We ran r²SCAN with HSE06 band edges on TaAl3 on ZnO(10-10) (remark: this method failed its lab check) and found that its n-type Schottky barrier height is -0.46 eV and its p-type Schottky barrier height is 2.96 eV.
We ran r²SCAN+rVV10 on cubic Mg₂Si (111) grown on cubic SrCl₂ (111) and found that its ideal work of separation is 0.28 J m-2, its shortest nearest-neighbour distance across the interface is 2.73 Å and its interfacial dipole is 0.53 eV.